InGaZnO4 in the R3m structure with 25% Al occupancy of the Zn positions (dopant density 3.1×10²¹ cm⁻³), crystal with Ga and Zn in separate layers, periodic array of neutral dopants, at the undoped r2SCAN lattice, no spin-orbit coupling by TASK on r²SCAN geometries (remark: not checked against measurements) => folding-corrected band slope dE/dk at the Fermi surface relative to the undoped band's 1, Fermi-surface spectral weight of the unfolded band 97 %, contribution of aluminum orbitals to the band on the Fermi surface (FS) 0.8 %, contribution of the replaced host atom to the band at the Fermi surface before doping 1.9 %
3C polytype of SiC (F-43m) with phosphorus substituting for 3.7% of the carbon at a dopant density of 1.8×10²¹ cm⁻³, periodic array of neutral dopants, at the undoped r2SCAN lattice, no spin-orbit coupling by TASK on r²SCAN geometries (remark: not checked against measurements) => folding-corrected band slope dE/dk at the Fermi surface relative to the undoped band's 0.99, Fermi-surface spectral weight of the unfolded band 96 %, contribution of phosphorus orbitals to the band on the Fermi surface (FS) 3.8 %, contribution of the replaced host atom to the band at the Fermi surface before doping 1.1 %